| Formula | Space group | Functional | Remark | Bulk over shear modulus | Longitudinal sound speed [km/s] | Transverse sound speed [km/s] | Mean sound speed [km/s] | Debye temperature [K] | Minimum lattice thermal conductivity [W/(m K)] |
|---|---|---|---|---|---|---|---|---|---|
| FeIr4CuGa2 | P4/mmm | DFT (r2SCAN) | metallic, and in good metals electrons carry most of the heat | 2.54 | 4.95 | 2.52 | 2.82 | 353 | 0.98 |
| LaMnAl11 | C2/m | DFT (r2SCAN) | metallic, and in good metals electrons carry most of the heat | 1.77 | 6.30 | 3.58 | 3.98 | 459 | 1.1 |
| Sr2Pt3O9 | I23, cubic | DFT (r2SCAN) | metallic, and in good metals electrons carry most of the heat | 1.66 | 4.14 | 2.39 | 2.66 | 326 | 0.84 |
| ordered Ga0.75Al0.25Sb | P-43m, cubic | r2SCAN+rVV10 | - | 1.65 | 4.40 | 2.55 | 2.83 | 275 | 0.56 |
| Ta6Nb5W | Immm, orthorhombic | DFT (r2SCAN) | metallic, and in good metals electrons carry most of the heat | 3.66 | 4.47 | 2.00 | 2.26 | 257 | 0.69 |
| ordered CaMg0.5Zn1.5Sn2 | P-4m2, tetragonal | DFT (r2SCAN) | metallic, and in good metals electrons carry most of the heat | 2.22 | 3.99 | 2.12 | 2.36 | 244 | 0.55 |
| BiNiO3 | R3, rhombohedral | r2SCAN+U | - | 2.27 | 5.05 | 2.66 | 2.98 | 384 | 1.1 |
| SrAuScS3 | P2_1/m, monoclinic | DFT (r2SCAN) | metallic, and in good metals electrons carry most of the heat | 2.06 | 4.10 | 2.23 | 2.48 | 264 | 0.61 |
| Ag9Si2O8(NO3) | P1, triclinic | DFT (r2SCAN) | - | 5.62 | 3.90 | 1.48 | 1.68 | 208 | 0.66 |
| EuMg2H6 | P4/mmm, tetragonal | DFT (r2SCAN) | - | 1.70 | 5.11 | 2.93 | 3.26 | 420 | 1.1 |
| Cs3BiV2O8 | P-3m1 | DFT (r2SCAN) | - | 2.47 | 3.77 | 1.93 | 2.17 | 239 | 0.58 |
| Sc3ZrSn2C2 | P3m1, trigonal | DFT (r2SCAN) | metallic, and in good metals electrons carry most of the heat | 1.46 | 6.12 | 3.66 | 4.05 | 458 | 1.1 |
| CrPd9Sn2 | P4/mmm | DFT (r2SCAN) | metallic, and in good metals electrons carry most of the heat | 3.13 | 4.63 | 2.19 | 2.47 | 294 | 0.80 |
| Ti5Zn2Ga | I4/mmm, tetragonal | DFT (r2SCAN) | metallic, and in good metals electrons carry most of the heat | 1.77 | 5.92 | 3.36 | 3.74 | 443 | 1.1 |
| Ga(IO3)3 | P6_3, hexagonal | DFT (r2SCAN) | - | 1.83 | 3.54 | 1.99 | 2.21 | 269 | 0.70 |
| Sc3MgN | Pm-3m, cubic | DFT (r2SCAN) | metallic, and in good metals electrons carry most of the heat | 1.53 | 7.59 | 4.49 | 4.98 | 561 | 1.3 |
| Ba2GaSn2 | C2/m | DFT (r2SCAN) | metallic, and in good metals electrons carry most of the heat | 1.60 | 3.18 | 1.86 | 2.06 | 189 | 0.37 |
| Mn4ZnSiC2 | P-6m2, hexagonal | DFT (r2SCAN) | metallic, and in good metals electrons carry most of the heat | 1.95 | 6.66 | 3.68 | 4.10 | 549 | 1.6 |
| C12H16F4O4 | P-1, triclinic | r2SCAN+rVV10 | - | 1.65 | 3.92 | 2.27 | 2.52 | 372 | 1.2 |
| LaAg3(CN)6·3H2O | P6_3/mcm, hexagonal | r2SCAN+rVV10 | - | 2.55 | 4.20 | 2.13 | 2.39 | 297 | 0.82 |
| Hf4CN | Imma, orthorhombic | DFT (r2SCAN) | metallic, and in good metals electrons carry most of the heat | 3.42 | 4.19 | 1.92 | 2.17 | 257 | 0.71 |
| VNi8 | I4/mmm, tetragonal | DFT (r2SCAN) | metallic, and in good metals electrons carry most of the heat | 2.15 | 6.37 | 3.41 | 3.81 | 516 | 1.5 |
| Ta11W | Cmmm, orthorhombic | DFT (r2SCAN) | metallic, and in good metals electrons carry most of the heat | 3.07 | 4.22 | 2.01 | 2.26 | 258 | 0.67 |
| InGa4S7 | Pmn2_1, orthorhombic | r2SCAN+rVV10 | - | 1.49 | 3.79 | 2.25 | 2.50 | 260 | 0.56 |